Calculated properties

SiH4 adsorbed on diamond(111), with one H on each top C atom, coverage 1.14 per nm², intact by r2SCAN+rVV10 → adsorption-induced deformation energy of the surface 0.00 eV, adsorbate contribution to the deformation energy 0.00 eV, interaction energy between the distorted adsorbate and distorted surface -0.17 eV, nonlocal dispersion contribution to the adsorption energy -0.13 eV, change in vibrational zero-point energy (ZPE) due to adsorption 0.02 eV, highest normal-mode wavenumber of the adsorbate in the harmonic approximation 2236 cm^-1
HI on partially silylated alpha-cristobalite SiO2(101) with 2.4 OSiMe3 and 2.4 OH per nm², adsorbed without dissociation, 0.61/nm² by r2SCAN+rVV10 (remark: one of several forms of this termination) → adsorption-induced deformation energy of the surface 0.10 eV, adsorbate contribution to the deformation energy 0.01 eV, interaction energy between the distorted adsorbate and distorted surface -0.47 eV, nonlocal dispersion contribution to the adsorption energy -0.24 eV, change in vibrational zero-point energy (ZPE) due to adsorption 0.04 eV, highest normal-mode wavenumber of the adsorbate in the harmonic approximation 2062 cm^-1
Si(OEt)4 adsorbed on bare bixbyite Y2O3(111), adsorbed without dissociation, 0.52/nm² by r2SCAN+rVV10 → adsorption-induced deformation energy of the surface 0.71 eV, adsorbate contribution to the deformation energy 3.72 eV, interaction energy between the distorted adsorbate and distorted surface -7.43 eV, nonlocal dispersion contribution to the adsorption energy -0.85 eV
MeCHO adsorbed on hydroxylated monoclinic HfO2(-111), with 2.3 terminal OH and 2.3 bridging OH per nm², coverage 0.76 per nm², intact by r2SCAN+rVV10 (remark: a bond of the surface opens) → adsorption-induced deformation energy of the surface 1.52 eV, adsorbate contribution to the deformation energy 1.72 eV, interaction energy between the distorted adsorbate and distorted surface -4.70 eV, nonlocal dispersion contribution to the adsorption energy -0.31 eV
HfCl4 on an initially clean (100) surface of MgO, adsorbed without dissociation, 0.71/nm² by r2SCAN+rVV10 (remark: a bond of the surface opens) → adsorption-induced deformation energy of the surface 1.44 eV, adsorbate contribution to the deformation energy 2.54 eV, interaction energy between the distorted adsorbate and distorted surface -6.44 eV, nonlocal dispersion contribution to the adsorption energy -0.48 eV, change in vibrational zero-point energy (ZPE) due to adsorption 0.03 eV, highest normal-mode wavenumber of the adsorbate in the harmonic approximation 349 cm^-1
AlCl3 adsorbed on fluorinated α-Al2O3(0001) with 5.1 terminal F and 5.1 bridging F per nm², adsorbed without dissociation, 0.73/nm² by r2SCAN+rVV10 → adsorption-induced deformation energy of the surface 1.67 eV, adsorbate contribution to the deformation energy 0.79 eV, interaction energy between the distorted adsorbate and distorted surface -4.06 eV, nonlocal dispersion contribution to the adsorption energy -0.31 eV, change in vibrational zero-point energy (ZPE) due to adsorption 0.04 eV, highest normal-mode wavenumber of the adsorbate in the harmonic approximation 648 cm^-1
atomic fluorine on the bare Cu(100) surface, adsorbate surface density 0.99 × 10¹⁸ m⁻² by r2SCAN+rVV10 → adsorption-induced deformation energy of the surface 0.09 eV, interaction energy between the distorted adsorbate and distorted surface -4.30 eV, nonlocal dispersion contribution to the adsorption energy -0.07 eV, change in vibrational zero-point energy (ZPE) due to adsorption 0.04 eV, highest normal-mode wavenumber of the adsorbate in the harmonic approximation 420 cm^-1
ZrCl4 adsorbed on bare cubic TaN(100), distorted, coverage 0.65 per nm², intact by r2SCAN+rVV10 (remark: the thin slab distorts; the surface is metastable, as it has a lower form) → adsorption-induced deformation energy of the surface 1.37 eV, adsorbate contribution to the deformation energy 2.92 eV, interaction energy between the distorted adsorbate and distorted surface -8.92 eV, nonlocal dispersion contribution to the adsorption energy -0.81 eV, change in vibrational zero-point energy (ZPE) due to adsorption 0.04 eV, highest normal-mode wavenumber of the adsorbate in the harmonic approximation 314 cm^-1
SiH3(NMe2) adsorbed on bare β-Ga2O3(010), adsorbed without dissociation, 0.73/nm² by r2SCAN+rVV10 (remark: the surface is metastable, as it has a lower form; at best metastable, as a reacted form is lower in r2SCAN+rVV10) → adsorption-induced deformation energy of the surface 1.34 eV, adsorbate contribution to the deformation energy 2.64 eV, interaction energy between the distorted adsorbate and distorted surface -6.56 eV, nonlocal dispersion contribution to the adsorption energy -0.46 eV
Cl adsorption on bare β-Si3N4(10-10), adsorbate surface density 0.76 × 10¹⁸ m⁻² by r2SCAN+rVV10 → adsorption-induced deformation energy of the surface 0.96 eV, interaction energy between the distorted adsorbate and distorted surface -5.75 eV, nonlocal dispersion contribution to the adsorption energy -0.07 eV, change in vibrational zero-point energy (ZPE) due to adsorption 0.04 eV, highest normal-mode wavenumber of the adsorbate in the harmonic approximation 615 cm^-1
SiMe2(NMe2)2 adsorbed on Ru(0001), with a full layer of H in fcc hollows, adsorbed without dissociation, 0.99/nm² by r2SCAN+rVV10 (remark: at best metastable, as a reacted form is lower in r2SCAN+rVV10) → adsorption-induced deformation energy of the surface 0.01 eV, adsorbate contribution to the deformation energy 0.36 eV, interaction energy between the distorted adsorbate and distorted surface -1.09 eV, nonlocal dispersion contribution to the adsorption energy -0.75 eV
CoCp2 adsorbed on Si(111), with one H on each top Si atom, coverage 0.87 per nm², intact by r2SCAN+rVV10 (remark: the gap nearly closes, so it's sensitive to the cell and method) → adsorption-induced deformation energy of the surface 0.00 eV, adsorbate contribution to the deformation energy 0.01 eV, interaction energy between the distorted adsorbate and distorted surface -0.41 eV, nonlocal dispersion contribution to the adsorption energy -0.33 eV
BCl3 adsorbed on Cl-terminated Ge(100)-(2×1) with one Cl per dimer atom, adsorbed without dissociation, 0.78/nm² by r2SCAN+rVV10 → adsorption-induced deformation energy of the surface 0.00 eV, adsorbate contribution to the deformation energy 0.00 eV, interaction energy between the distorted adsorbate and distorted surface -0.25 eV, nonlocal dispersion contribution to the adsorption energy -0.18 eV, change in vibrational zero-point energy (ZPE) due to adsorption 0.01 eV, highest normal-mode wavenumber of the adsorbate in the harmonic approximation 948 cm^-1
Ti(NMe2)4 adsorbed on bare Mo(110), adsorbed without dissociation, 0.89/nm² by r2SCAN+rVV10 → adsorption-induced deformation energy of the surface 0.44 eV, adsorbate contribution to the deformation energy 1.90 eV, interaction energy between the distorted adsorbate and distorted surface -5.84 eV, nonlocal dispersion contribution to the adsorption energy -1.32 eV
InMe3 adsorbed on bare rutile TiO2(110), adsorbed without dissociation, 0.87/nm² by r2SCAN+rVV10 (remark: at best metastable, as a reacted form is lower in r2SCAN+rVV10) → adsorption-induced deformation energy of the surface 0.16 eV, adsorbate contribution to the deformation energy 0.16 eV, interaction energy between the distorted adsorbate and distorted surface -1.37 eV, nonlocal dispersion contribution to the adsorption energy -0.46 eV
CF4 adsorbed on 4H-SiC(0001), with one H on each top Si atom, coverage 1.02 per nm², intact by r2SCAN+rVV10 → adsorption-induced deformation energy of the surface 0.00 eV, adsorbate contribution to the deformation energy 0.00 eV, interaction energy between the distorted adsorbate and distorted surface -0.14 eV, nonlocal dispersion contribution to the adsorption energy -0.12 eV, change in vibrational zero-point energy (ZPE) due to adsorption 0.01 eV, highest normal-mode wavenumber of the adsorbate in the harmonic approximation 1243 cm^-1
CH3 adsorbate on a hydroxylated monoclinic ZrO2(-111) surface with a bridging OH coverage of 4.5 per nm², adsorbed without dissociation, 0.75/nm² by r2SCAN+rVV10 → adsorption-induced deformation energy of the surface 0.03 eV, adsorbate contribution to the deformation energy 0.01 eV, interaction energy between the distorted adsorbate and distorted surface -0.46 eV, nonlocal dispersion contribution to the adsorption energy -0.15 eV, change in vibrational zero-point energy (ZPE) due to adsorption 0.07 eV, highest normal-mode wavenumber of the adsorbate in the harmonic approximation 3271 cm^-1
dicobalt hexacarbonyl tert-butylacetylene adsorbed on W(110), with half a layer of O in threefold hollows (2×1), coverage 0.59 per nm², intact by r2SCAN+rVV10 (remark: a bond of the surface opens) → adsorption-induced deformation energy of the surface 1.45 eV, adsorbate contribution to the deformation energy 3.47 eV, interaction energy between the distorted adsorbate and distorted surface -7.60 eV, nonlocal dispersion contribution to the adsorption energy -1.41 eV
InMe3 adsorbed on fluorinated wurtzite ZnO(10-10), with 11.9 F per nm², adsorbed without dissociation, 0.75/nm² by r2SCAN+rVV10 (remark: partly dissociated, with a bond stretched by over 18%; the surface is metastable, as it has a lower form; at best metastable, as a reacted form is lower in r2SCAN+rVV10; a bond of the surface opens) → adsorption-induced deformation energy of the surface 1.75 eV, adsorbate contribution to the deformation energy 2.12 eV, interaction energy between the distorted adsorbate and distorted surface -5.33 eV, nonlocal dispersion contribution to the adsorption energy -0.36 eV
COS adsorbed on a free monolayer of MoS2, coverage 0.72 per nm², intact by r2SCAN+rVV10 → adsorption-induced deformation energy of the surface 0.00 eV, adsorbate contribution to the deformation energy 0.00 eV, interaction energy between the distorted adsorbate and distorted surface -0.21 eV, nonlocal dispersion contribution to the adsorption energy -0.16 eV, change in vibrational zero-point energy (ZPE) due to adsorption 0.01 eV, highest normal-mode wavenumber of the adsorbate in the harmonic approximation 2104 cm^-1
atomic F adsorbed on hydroxylated rutile SnO2(110), with 4.7 terminal OH and 4.7 bridging OH per nm², adsorbate surface density 0.78 × 10¹⁸ m⁻² by r2SCAN+rVV10 (remark: at best metastable, as a reacted form is lower in r2SCAN+rVV10) → adsorption-induced deformation energy of the surface 0.86 eV, interaction energy between the distorted adsorbate and distorted surface -2.13 eV, nonlocal dispersion contribution to the adsorption energy -0.07 eV, change in vibrational zero-point energy (ZPE) due to adsorption 0.04 eV, highest normal-mode wavenumber of the adsorbate in the harmonic approximation 310 cm^-1
EtNH2 adsorbed on bare Co(0001), adsorbed without dissociation, 1.19/nm² by r2SCAN+rVV10 → adsorption-induced deformation energy of the surface 0.12 eV, adsorbate contribution to the deformation energy 0.02 eV, interaction energy between the distorted adsorbate and distorted surface -1.36 eV, nonlocal dispersion contribution to the adsorption energy -0.29 eV
HCl on unpassivated, bare Ir(111), adsorbed without dissociation, 0.98/nm² by r2SCAN+rVV10 (remark: at best metastable, as a reacted form is lower in r2SCAN+rVV10) → adsorption-induced deformation energy of the surface 0.03 eV, adsorbate contribution to the deformation energy 0.00 eV, interaction energy between the distorted adsorbate and distorted surface -0.37 eV, nonlocal dispersion contribution to the adsorption energy -0.20 eV, change in vibrational zero-point energy (ZPE) due to adsorption 0.03 eV, highest normal-mode wavenumber of the adsorbate in the harmonic approximation 2805 cm^-1
AlCl3 on unpassivated, bare Ag(111), adsorbed without dissociation, 0.87/nm² by r2SCAN+rVV10 → adsorption-induced deformation energy of the surface 0.01 eV, adsorbate contribution to the deformation energy 0.81 eV, interaction energy between the distorted adsorbate and distorted surface -2.19 eV, nonlocal dispersion contribution to the adsorption energy -0.46 eV, change in vibrational zero-point energy (ZPE) due to adsorption 0.00 eV, highest normal-mode wavenumber of the adsorbate in the harmonic approximation 488 cm^-1
TDMAH adsorbed on clean Al(111), adsorbed without dissociation, 0.91/nm² by r2SCAN+rVV10 → adsorption-induced deformation energy of the surface 0.57 eV, adsorbate contribution to the deformation energy 2.96 eV, interaction energy between the distorted adsorbate and distorted surface -5.30 eV, nonlocal dispersion contribution to the adsorption energy -0.88 eV
AlEt3 adsorbed on bare TiN(100), adsorbed without dissociation, 0.86/nm² by r2SCAN+rVV10 → adsorption-induced deformation energy of the surface 0.23 eV, adsorbate contribution to the deformation energy 0.92 eV, interaction energy between the distorted adsorbate and distorted surface -3.46 eV, nonlocal dispersion contribution to the adsorption energy -0.71 eV
H2O adsorbed on bare Au(111), coverage 0.86 per nm², intact by r2SCAN+rVV10 (remark: the real surface's reconstruction is left out) → adsorption-induced deformation energy of the surface 0.00 eV, adsorbate contribution to the deformation energy 0.00 eV, interaction energy between the distorted adsorbate and distorted surface -0.33 eV, nonlocal dispersion contribution to the adsorption energy -0.13 eV, change in vibrational zero-point energy (ZPE) due to adsorption 0.05 eV, highest normal-mode wavenumber of the adsorbate in the harmonic approximation 3832 cm^-1
hexafluorobutadiene adsorbed on bare Ti(0001), adsorbed without dissociation, 0.84/nm² by r2SCAN+rVV10 (remark: the slab's magnetism is unchecked; the slab's magnetism is probably much exaggerated; at best metastable, as a reacted form is lower in r2SCAN+rVV10) → adsorption-induced deformation energy of the surface 0.03 eV, adsorbate contribution to the deformation energy 0.03 eV, interaction energy between the distorted adsorbate and distorted surface -0.56 eV, nonlocal dispersion contribution to the adsorption energy -0.35 eV
SiMe3(OMe) adsorbed on bare RuO2(110), adsorbed without dissociation, 0.85/nm² by r2SCAN+rVV10 (remark: the slab's magnetism is unchecked; the slab's magnetism is probably much exaggerated; at best metastable, as a reacted form is lower in r2SCAN+rVV10) → adsorption-induced deformation energy of the surface 0.12 eV, adsorbate contribution to the deformation energy 0.24 eV, interaction energy between the distorted adsorbate and distorted surface -2.39 eV, nonlocal dispersion contribution to the adsorption energy -0.63 eV